Calculated properties

Task: estimate the PET-OMAD-S (machine-learned potential) result for a (11-20)-oriented ordered Ga$_{0.5}$Al$_{0.5}$P surface in #160 (d$_{slab}$ = 9.7 Å).
Answer: surface energy σ 0.95 J/m2

Q: What does DFT-r2SCAN give for a (11-20)-oriented Ga$_2$NP surface in #156 (d$_{slab}$ = 5.3 Å)?
A: The calculated minimum vertical band gap is 1.622 eV.

Task: estimate the DFT-PBEsol result for a (010)-oriented BaZnF$_4$ surface in #36 (d$_{slab}$ = 14.6 Å).
Answer: ionization potential (IP) 7.27 eV

Q: What does DFT-r2SCAN give for a (001)-oriented B1 MgO surface (d$_{slab}$ = 6.2 Å)?
A: The ionization potential (IP) is 5.45 eV.
Experimentally, MgO (Fm-3m) has an ionisation energy of 6.7 eV (MIES).